Simulation summary

At the HSE06 level, N on B's site in BN (F-43m) (charge +1, spin 1/2, about C3v symmetry, nucleus: B with 4 N at 1.51 to 1.57 Å, 1.51 Å from the atom with the most spin, mean of 3 alike) (remark: the sign means little, as η is near 1) shows a ¹¹B quadrupolar coupling constant CQ of -0.31 MHz and an asymmetry parameter η of 0.91.